{"compound": "gas-phase dissociative ionization e⁻ + InH2(SMe) → InH(SMe)⁺ + H + 2 e⁻", "method": "r2SCAN-D4//ωB97X-D3(BJ)", "remark": "not checked against measurements", "thermochemical reaction threshold ΔE(0 K) [eV]": 9.65}